First-principles data

crystal	space group	functional	electron-phonon resistivity at 300 K [μΩ cm]
TiBeC	P6_3/mmc, #194	DFT (r2SCAN)	10
La2AsI2	P-3m1	DFT (PBEsol)	44
antiperovskite La3InN	-	DFT (PBEsol)	33
NaZr2CO2	P-3m1, #164	DFT (r2SCAN)	30
Pt5AgSi	P4/mmm	DFT (r2SCAN)	13
PtAl5	I4/mcm	DFT (PBEsol)	15
MgNi2B2	I4/mmm, #139	DFT (r2SCAN)	15
Hf2SnB3	P-6m2, #187	DFT (r2SCAN)	13
C15 Laves phase BaPt2	-	DFT (PBEsol)	25
Ni3InPbS2	R-3m, #166	DFT (PBEsol)	37
ThBeGe	P6_3/mmc, #194	DFT (PBEsol)	12